Compound; Space group; Functional; Isotropic Eliashberg Tc with SOC [K]
Hf5 Ti1 Zr3; #189; isotropic Eliashberg theory in PBEsol, with spin-orbit coupling; 0.8